First-principles data

Compound; Symmetry; Theory; Volume per atom [A^3/atom]
Ag2Cu3; I4/mmm; r²SCAN; 13.8